Calculated properties

Compound; Space group; Functional; CIELAB lightness; CIELAB a*; b* (CIELAB color); CIELAB chroma C*
Rh2PdGe2; P4/mbm; r2SCAN; 71; 4; 4; 6
YRuSn₃; #107; r2SCAN; 79; 0.00; 2; 2
MoNiRh; #44; r2SCAN; 84; 1; -1; 2
Ba₂Cu₁₅Zn₂; #166; r2SCAN; 84; 4; 6; 7
Zr₅AuBi₃; #193; r2SCAN; 75; 1; 4; 4
Ti₂CuZn₅; #139; r2SCAN; 78; -1; 1; 2
Sr₃Zn₄Ge₄; #71; r2SCAN; 80; -3; -1; 3
Ca2Pt7GaSi3; I-4m2; r2SCAN; 81; 0.00; 4; 4
V2W3Cr2; R-3m; r2SCAN; 81; 0.00; 1; 2
SrCa2; I4/mmm; r2SCAN; 90; -3; 8; 9
ScTiAl; #194; r2SCAN; 79; -1; 6; 7
Rh₂Pt₃Cu; #123; r2SCAN; 89; 0.00; 3; 3